Simulation summary

PBEsol predicts that tetragonal CrFeZnAl (P4mm) has a density of states at the Fermi level of 0.531 states/eV per atom, an average band velocity magnitude at E_F of 2.634 10⁵ m/s, a spin polarization ratio near the Fermi energy of -45.79 % and a max. atomic spin moment m_s of 3.133 μ_B.
PBEsol gives cubic YLuO3 (Pm-3m) a calculated energy gap of 0.8 eV.
PBE predicts that tetragonal SrMnIn2 (P4/nmm) has a N(E) within ~0.2 eV of E_F of 0.808 states/eV per atom and a max. atomic spin moment m_s of 3.444 μ_B.
SevenNet-l3i5 (machine-learned potential) gives ScNbMo2Fe2 (Imm2) a heat of formation of -0.1 eV per atom.